{"compound": "ScNbGa2", "system": "(110)-oriented slab, ~8 Å thick, outermost Nb replaced by Ta", "method": "r²SCAN", "vacuum work function [eV]": 3.80}